Simulation summary

We ran r2SCAN+rVV10 on a neutral V_{In} center (site 1 of 2) in tetragonal CrAu₁₂In₃ (P4/mmm, #123) (relative to the pure elements, supercell of 32 atoms) (remark: doubtful: it includes the strain energy of another functional's geometry) and found that its defect formation energy is 1.07 eV. We ran r2SCAN+SOC on a neutral Rh_{Ga} center (next to 4 Ga, 8 Rh and 2 Sc) in orthorhombic ScRh₄Ga₃ (Pmmm, #47) (relative to the pure elements, supercell of 32 atoms) (remark: doubtful: it includes the strain energy of another functional's geometry) and found that its defect formation energy is 1.61 eV. We ran hybrid DFT (HSE06) on a neutral V_{Al} center (site 1 of 4) in monoclinic ordered Sr₀.₇₅Ca₀.₂₅Al₂ (Cm, #8) (relative to the pure elements, supercell of 36 atoms) (remark: doubtful: it includes the strain energy of another functional's geometry) and found that its defect formation energy is 1.33 eV. We ran hybrid DFT (HSE06) on a neutral B interstitial in V6IrAu (Pm-3) (32-atom cell, from the pure elements) (remark: doubtful: it includes the strain energy of another functional's geometry) and found that its defect formation energy is 1.45 eV. When a neutral Oᵢ center in monoclinic Mg₃CdZn₃O₇ (Cm, #8) (relative to the pure elements, supercell of 28 atoms) is calculated with SevenNet-0 (machine-learned potential), the defect formation energy is 1.57 eV. We ran DFT (r2SCAN) on a neutral Hᵢ center in hexagonal La₃MnGaS₇ (P6₃, #173) (relative to the pure elements, supercell of 24 atoms) (remark: not the ground state) and found that its defect formation energy is 1.89 eV. We ran hybrid DFT (HSE06) on a neutral V_{Zr} center in hexagonal ZrAgCu (P6̄m2, #187) (relative to the pure elements, supercell of 36 atoms) (remark: doubtful: it includes the strain energy of another functional's geometry) and found that its defect formation energy is 2.19 eV. When a neutral V_{Ru} center in cubic Ba₂RuH₆ (Fm3̄m, #225) (relative to the pure elements, supercell of 36 atoms) is calculated with BLYP, the defect formation energy is 5.59 eV. When a neutral O vacancy (next to 2 Mg) in MgAc2O4 (I4/mmm) (35-atom cell, from the pure elements) is calculated with MACE-MPA-0 (machine-learned potential), the defect formation energy is 6.30 eV. When a neutral Sn_{Ca} center in cubic CaLaInSn (F4̄3m, #216) (relative to the pure elements, supercell of 32 atoms) is calculated with hybrid DFT (HSE06) (remark: doubtful: it includes the strain energy of another functional's geometry), the defect formation energy is 0.90 eV. We ran hybrid DFT (HSE06) on a neutral V_{Rb} center (12-fold site) in tetragonal Rb₃Mn₂Br₇ (I4/mmm, #139) (relative to the pure elements, supercell of 24 atoms) (remark: not the ground state; doubtful: it includes the strain energy of another functional's geometry) and found that its defect formation energy is 4.71 eV. We ran DFT (PBEsol) on a neutral Mg vacancy in CaMg4Sn3 (P4/mmm) (32-atom cell, from the pure elements) and found that its defect formation energy is 0.69 eV. When a neutral Mo_{Pt} center in orthorhombic TiMo₅PtAl (Pmm2, #25) (relative to the pure elements, supercell of 32 atoms) is calculated with SevenNet-l3i5 (machine-learned potential), the defect formation energy is 0.99 eV. When a neutral Ba interstitial in Na16Ba6N (Im-3m) (46-atom cell, from the pure elements) is calculated with DFT (PBEsol) (remark: doubtful: a label or description may not fit the structure that was computed), the defect formation energy is 0.93 eV. When a neutral V_{P} center (site 2 of 3) in rhombohedral ordered InP₀.₃₇₅Sb₀.₆₂₅ (R3m, #160) (relative to the pure elements, supercell of 48 atoms) is calculated with DFT (PBEsol) (remark: doubtful: it relaxed to a cell whose proportions differ from the given one's by over 8%), the defect formation energy is 1.75 eV. We ran SevenNet-0 (machine-learned potential) on a neutral Vac_{Mo} center (site 3 of 3) in trigonal Mo₃VS₅Se₃ (P3m1, #156) (relative to the pure elements, supercell of 36 atoms) (remark: doubtful: it includes the strain energy of another functional's geometry) and found that its defect formation energy is 4.28 eV.